Computed values

formula & space group & theory & net magnetic moment [μB/atom] \\
\hline
BaGe2 & Pnma & r2SCANh & 0.00 \\
HfMnSb$_2$ & P$\bar{3}$m1 & PBEsol & 0.81 \\
Hf$_5$Ge$_3$ & P6$_3$/mcm & PBEsol & 0.00 \\
Rb$_3$AuSn$_4$ & Pmmn & r²SCAN & 0.00 \\
RbAg$_2$Br$_3$ & Cmcm & r2SCAN+rVV10 & 0.00 \\
GePN3 & P21 & r²SCAN & 0.00 \\
γ-Ti$_3$O$_5$ & C2/c & r²SCAN & 0.25 \\
ordered PbSe$_{0.25}$S$_{0.75}$ & R$\bar{3}$m & r²SCAN & 0.00 \\
B2 CaTe & - & r²SCAN & 0.00 \\
L10 TiGa & - & r2SCAN+rVV10 & 0.00 \\
Ag$_2$Au$_2$In & C2/c & r²SCAN & 0.00 \\
Mg$_5$P$_8$ & C2/m & r²SCAN & 0.00 \\